{"formula": "CaWO4", "sg": "C2/c", "xc": "HSE06", "computed least direct gap [eV]": 5.12}
{"formula": "Tl2CdGeTe4", "sg": "I-42m", "xc": "HSE06", "net magnetic moment [μB/atom]": 0.00}
{"formula": "orthorhombic perovskite scandium aluminate", "xc": "HSE06 with spin-orbit coupling where it matters, at 300 K", "density-of-states mass of the electrons in HSE06 [mₑ]": 6.66}
{"formula": "Na5TlF8", "sg": "Immm", "xc": "r2SCAN+rVV10", "formation energy [eV/atom]": -2.67}
{"formula": "(010)-oriented NaCdBi surface", "sg": "Pnma", "xc": "r2SCAN+rVV10", "work function [eV]": 3.72}
{"formula": "Ga2Al2C3", "sg": "R-3m", "xc": "HSE06", "computed least direct gap [eV]": 2.78, "computed band gap with spin-orbit coupling [eV]": 1.10, "density [g/cm³]": 4.57, "energy above competing phases [meV/atom]": 259}
{"formula": "BeCdSi2As4", "sg": "I-4", "case": "Ag_Cd", "xc": "r2SCAN, against HSE06's band edges", "defect's acceptor level, above the valence-band top [eV]": 0.11, "defect's deepest level, from the nearer band edge [eV]": 0.11}
{"formula": "WCo23Rh24As24", "sg": "Pm", "xc": "r2SCAN", "remark": "the magnetic order is undecided", "net magnetic moment [μB/atom]": 0.20}